Calculated properties

With HSE06, we obtain for a Ni(Ga) center in GaN (with the pure elements as reservoirs) (remark: a hybrid suits this metal reservoir poorly; not checked against measurements) a formation energy with Fermi level in mid gap of 2.55 eV, a most stable charge with Fermi level in mid gap of 0.00 e, a formation energy with Fermi level at valence band top (charge 0) of 2.55 eV and a formation energy with Fermi level at valence band top (charge -1) of 4.26 eV.